tin silicide (SnSi3) in R3m, No. 160, +1% strain applied along the [11-20] axis by GFN1-xTB (tight binding) -> lowest zone-center optical phonon frequency (negative if imaginary) 56.74 cm^-1
InGaN2 in R3m by DFT-PBE -> lowest zone-center optical phonon frequency (negative if imaginary) 103.0 cm^-1
lithium tantalum niobium oxide (Li2TaNbO6) in Fm-3m, No. 225 by DFT-PBEsol -> lowest zone-center optical phonon frequency (negative if imaginary) -226.2 cm^-1
B20 CoSi in P213, No. 198, +0.5% (001) biaxial strain by PET-OMat-S (machine-learned potential) -> lowest zone-center optical phonon frequency (negative if imaginary) 176.2 cm^-1